Simulation summary

magnesium diffusing by the O-Si⁴⁺-O route where SiO2 meets the Si(001) substrate (interface model A, around site 15, Si-O-Si bridging angles 140° and 139°); HSE06 (VASP, on relaxed structures); formation energy relative to the atom in crystalline Si -0.699 eV; migration barrier 1.15 eV
P hopping along O-Si⁴⁺-O in amorphous SiO2, model A (around 79: Si-O-Si 137° and 138°); r2SCAN (CP2K, on a learned potential's structure); formation energy relative to the atom in crystalline Si 3.09 eV; energy change in the hop -0.535 eV
As hop along Si2+–O–Si4+ (Si(001)/SiO2 interface, model A, crossing 21, θ(Si–O–Si) = 148°); DFT-HSE06; formation energy relative to the atom in crystalline Si 3.00 eV; energy change in the hop 0.469 eV; migration barrier 1.06 eV
Na hopping along O-Sb(for Si⁴⁺)-S(for O) in amorphous SiO2, model D (around 16: Si-O-Si 115° and 123°); PET-MAD (a learned potential); formation energy relative to the atom in crystalline Si -4.47 eV; energy change in the hop 0.181 eV
Ge migration along the Si⁰-Si¹⁺-O path at the Si(110)/SiO2 interface (model D, entry 8: Si-Si bond length 2.36 Å, Si-O-Si bond angle 127°); PET-MAD (a learned potential); formation energy relative to the atom in crystalline Si 4.01 eV; migration barrier 0.00867 eV
O–Si⁴⁺–O hop of C around site 126 (∠Si–O–Si = 162° and 131°) in a-SiO2 with one VO at strain ε = +1.0%; HSE06 (CP2K, on relaxed structures, arrangements: 3); formation energy relative to the atom in crystalline Si 3.67 eV; energy change in the hop -0.904 eV
S hop along Si2+–O–Si4+ (Si(001)/SiO2 interface, model A, crossing 15, θ(Si–O–Si) = 142°); DFT-HSE06; formation energy relative to the atom in crystalline Si 1.13 eV; energy change in the hop 0.404 eV; migration barrier 0.864 eV
Sb migration along Si⁴⁺-O-Si⁴⁺ in amorphous SiO2 (model A, across site 1, Si-O-Si angle 119°); DFT-HSE06; formation energy relative to the atom in crystalline Si 3.41 eV; energy change in the hop -0.295 eV; migration barrier 0.289 eV